First-principles data

Task: estimate the r2SCAN result for MoMn4OsZn2C in Pmmm.
Answer: theoretical density 9.15 g/cc, cohesive energy 4.14 eV per atom and N(E_F) 0.377 per eV per atom

Q: What does r2SCAN give for Ag2 Al1 B1 O4 in Pc, no. 7?
A: The atomic volume is 10.9 Å^3/atom.

Q: What does AMSET (on r2SCAN's bands) give for chalcopyrite MgGeAs₂ (light: sun, lifetime: 1, gap: HSE06, bands: semilocal)?
A: The electron mobility in the cell is 2137.6 cm2/V·s and the hole mobility μ_p in the solar cell is 363.0 cm2/V·s.

Q: What does r2SCAN+rVV10 give for Ge3 In2 Sb2 in R3̄m, no. 166?
A: The heat of formation is 0.09 eV per atom.

Task: estimate the r2SCAN result for O24 Ru4 Sr8 Te1 W1 in P1̄, no. 2.
Answer: theoretical density 6.13 g/cc, decomposition energy ΔE_d (compound minus competing phases) 27 meV atom⁻¹ and cohesive energy 5.35 eV per atom

Q: What does r2SCAN give for GaSi in Pmma?
A: The theoretical density is 4.25 g/cc, the decomposition energy ΔE_d (compound minus competing phases) is 84 meV atom⁻¹, the cohesive energy is 3.67 eV per atom and the N(E_F) is 0.20 per eV per atom.

Task: estimate the r2SCAN result for N1 Sc4 in P3̄m1, no. 164.
Answer: atomic volume 19.5 Å^3/atom

Q: What does r2SCAN give for H1 Mn1 Ti1 in P4/nmm, no. 129?
A: The bulk modulus is 99 GPa.

Q: What does r2SCAN give for the (001) surface plane of B4 Ba3 F22 Si1 in P1, no. 1?
A: The surface energy σ is 0.21 J m-2.

Q: What does r2SCAN+rVV10 give for Ag1 Hg1 Te2 Tl1 in Pmc2₁, no. 26?
A: The atomic volume is 29.9 Å^3/atom.

Q: What does r2SCAN+rVV10 give for Ag1 Au1 Br3 in C2/m, no. 12?
A: The atomic volume is 29.4 Å^3/atom.

Task: estimate the HSE06 result for SrC₂-II.
Answer: theoretical minimum vertical gap between the valence and conduction bands 3.83 eV

Q: What does r2SCAN+rVV10 give for the (001) surface of CuGa2PS2 in I-4m2?
A: The surface energy σ is 0.60 J m-2.

Q: What does AFQMC on the volume (against r2SCAN) give for antiperovskite Rb₃AuO?
A: The ΔV/V (AFQMC − DFT) is -0.8 %.

Task: estimate the r2SCAN+U result for Mg3 O8 Ti4 in Immm, no. 71.
Answer: spin polarisation of the current along its most favourable direction 0.00 %, largest altermagnetic band splitting 0.05 eV, mean altermagnetic band splitting 0.007 eV and energy gain of the most stable altermagnetic configuration over the lowest non-altermagnetic one 25.4 meV per magnetic atom

Q: What does r2SCAN give for BaGe2NbN5 in Pna21?
A: The theoretical minimum vertical gap between the valence and conduction bands is 2.83 eV.